At the LAK on r2SCAN geometries level, an O atom (bonded to 3 In and 1 Zn; to 2 In and 2 Zn without the defect; 2.89 Å from the defect) at an O vacancy (charge +2; the missing O was bonded to 1 In and 3 Zn; nearest metals Zn at 1.8 Å, Zn at 2.7 Å, In at 3.1 Å, Zn at 3.5 Å and Ga at 3.6 Å) in amorphous indium gallium zinc oxide with an atomic ratio of In:Ga:Zn = 2:1:2 (remark: such values missed their lab check; a learned potential made the glass; includes a lasting rearrangement of the glass) shows a ¹⁷O quadrupolar coupling constant C_Q of -2.43 MHz. According to HSE06 on r2SCAN geometries, an O atom (bonded to 1 In, 2 Ga and 1 Zn at 1.85 to 2.40 Å) in InGaZnO₄ in the amorphous state (defect-free, quenched sample 8) (remark: such values missed their lab check; a learned potential made the glass) has a ¹⁷O quadrupolar coupling constant C_Q of 3.28 MHz. At the r2SCAN level, an O atom (bonded to 2 In and 1 Ga; to 2 In, 1 Ga and 1 Zn without the defect; 3.08 Å from the defect) at interstitial H (charge -1; as a hydroxyl; nearest metals Ga at 2.4 Å, In at 2.7 Å, In at 2.9 Å, Zn at 2.9 Å and In at 3.1 Å) in amorphous indium gallium zinc oxide with an atomic ratio of In:Ga:Zn = 2:1:1 (remark: such values missed their lab check; a learned potential made the glass; the structure isn't a minimum in HSE06; it may ionize in a larger cell; metals trap two of the electrons, and in HSE06 such forms are almost never as stable as charge +1; includes a lasting rearrangement of the glass) shows a ¹⁷O quadrupolar coupling constant C_Q of 4.37 MHz and a η (EFG) of 0.69. According to LAK on r2SCAN geometries, an O atom (bonded to 3 In at 2.05 to 2.19 Å) in amorphous In-Ga-Zn oxide (In:Ga:Zn = 3:1:2) (defect-free, quenched sample 1) (remark: such values missed their lab check; a learned potential made the glass) has a ¹⁷O quadrupolar coupling constant C_Q of 5.66 MHz.